crystal & space group & case & method & result \\
\hline
TiCuAl4 & Cmmm & - & r²SCAN & lattice parameter along the a axis 9.056 angstrom; unit-cell edge length b 11.07 angstrom; unit-cell parameter c 4.335 angstrom \\
Mg5O6Zn & - & thin film exposing the (100) face, about 13 Å thick & HSE06@PBE & calculated band gap 4.92 eV \\